We ran r²SCAN on the (100) surface of LaCo2AsN [Cmcm] (ending in LaCo2AsN over LaCo2AsN) and found that its vacuum work function is 3.77 eV. We ran r2SCAN+rVV10 with HSE06 band edges on Ca on La's site in CaLaAgTe3 [P21/m] and found that its (0/−) level relative to the valence band maximum is 0.03 eV and its (0/−) level's depth below the conduction band minimum is 1.22 eV. We ran r2SCAN+U on the (110) Ni3Mo2O11Te surface [#12] (O termination above Ni, O (out of MoO2), MoO (out of MoO2), O and O) and found that its local moment on the nickel atoms nearest the surface is 1.63 Bohr magnetons. We ran DD-RSH-CAM on a substitutional tin impurity at the antimony site in Sb4Se3S3 [#26] (site 2b at 0.5 0.42 0.94) (remark: further charges may be stable) and found that its (+/−) level relative to the valence band maximum is 0.44 eV and its (+/−) level's depth below the conduction band minimum is 1.00 eV.